Simulation summary

r2SCAN+rVV10 with HSE06 band edges gives AuSn(0001) [P6_3/mmc] on Ca2PI(0001) [R-3m] (remark: this method failed a lab check: a barrier's change between two metals on one substrate) an electron barrier of 0.828 eV and a hole barrier of 1.50 eV.
r2SCAN+rVV10 with HSE06 band edges gives Pb(111) [Fm-3m] on Cu3AsS4(010) [Pmn2_1] (remark: this method failed a lab check: a barrier's change between two metals on one substrate) an electron barrier of 0.290 eV and a hole barrier of 0.680 eV.
r2SCAN+rVV10 with HSE06 band edges gives Pm-3m HoMg(100) on Cmcm Ta3N5(110) (remark: this method failed a lab check: a barrier's change between two metals on one substrate; 4f levels left out) an electron barrier of 0.0702 eV and a hole barrier of 2.16 eV.
r2SCAN+rVV10 with HSE06 band edges predicts that a Cu(001) coating on Y2O3(110) has an electron barrier of 2.28 eV.